Computed values

A surface Hf atom (bonded to 6 O, and to N of the adsorbate; 1.9 Å below the adsorbate-free surface's top heavy atom) beside reacted Sn(NMe2)4 (turned into C8H25N4Sn (with H from the slab, on Hf and O)) on (-111) face of monoclinic-phase HfO<sub>2</sub> hydroxylated to 2.3 terminal and 2.3 bridging OH nm⁻² with 2.3 coadsorbed H<sub>2</sub>O nm⁻² (at a coverage of 0.76/nm²) was studied in r2SCAN+rVV10 (remark: other products may be lower), where its d<sub>min</sub>(Hf–O) equals 2.05 Å, its Hf-O bond length (max) equals 2.19 Å and its Hf–N(ads) bond length equals 2.48 Å.